First-principles data

Calculations on Sm2O2(CN2) (space group P-3m1) with r2SCAN yield a main component Vzz of the EFG tensor at C of -4.17 ×10²¹ V/m², an asymmetry parameter of the electric field gradient at C of 0.00, a main component Vzz of the EFG tensor at O of -0.56 ×10²¹ V/m², an asymmetry parameter of the electric field gradient at O of 0.00, an O quadrupolar coupling constant CQ (absolute value) of 0.348 MHz and a highest pure quadrupole resonance frequency of oxygen of 0.104 MHz.